DFT results

When a neutral In vacancy (site 1 of 6) in In6P4AsSb in P3m1 (36-atom cell) is calculated with N12 (remark: doubtful: the moment doesn't fit the electron count, so bands are partly filled on this k-mesh), the net spin magnetization integrated over the cell is 1.453 Bohr magnetons and the largest atomic spin magnetic moment is 0.185 Bohr magnetons.